Ba2ScTaO6 (space group P4/mmm) by SOGGA (remark: doubtful) -> hole eff. mass (directional harmonic avg.) 0.711 m_0
YInO3 (space group Cm) by DFT-LDA (remark: doubtful) -> hole eff. mass (directional harmonic avg.) 3.943 m_0
ReSSe (space group F-43m) by vdW-DF3-opt1 -> hole eff. mass (directional harmonic avg.) 0.533 m_0
NaGaSe2 (space group P-3m1) by DFT (PBEsol) -> hole eff. mass (directional harmonic avg.) 0.434 m_0, Hill shear modulus 23.55 GPa, modulus of elasticity (Hill average) 60.65 GPa, second-order elastic constant C$_{11}$ 96.69 GPa, second-order elastic constant C$_{12}$ 40.14 GPa
BaSrAuAs (space group No. 216) by r2SCAN meta-GGA -> hole eff. mass (directional harmonic avg.) 0.244 m_0, Hill shear modulus 23.40 GPa, modulus of elasticity (Hill average) 59.33 GPa, second-order elastic constant C$_{11}$ 91.05 GPa, second-order elastic constant C$_{12}$ 18.25 GPa
Mg$_2$Zn$_3$CdS$_2$Se$_4$ (space group No. 1) by r2SCAN+SOC -> hole eff. mass (directional harmonic avg.) 0.455 m_0
HfSe$_2$I$_2$ (space group No. 12) by r2SCAN+D3(BJ)-ATM -> hole eff. mass (directional harmonic avg.) 1.671 m_0
Al2In2PAsSb2 (space group Fmm2) by DFT-LDA (remark: doubtful: the gap is so narrow that the bands may be inverted) -> hole eff. mass (directional harmonic avg.) 0.096 m_0